{"compound": "pristine MgO(100)", "system": "Si atom (in Cl3Si; bonded to 3 Cl, and to Mg of the surface) of the adsorbed product of the step Si2Cl6 → SiCl3* + SiCl3* (SiCl3 = trichlorosilyl), coverage = 0.71/nm2", "method": "PBEsol ΔSCF on r2SCAN+rVV10 geometries", "remark": "not checked against measurements; the product may have lower forms", "core-level Si 2p3/2 binding-energy shift (relative to Si bonded to 3 Cl and Si in gaseous Si2Cl6) [eV]": -3.34}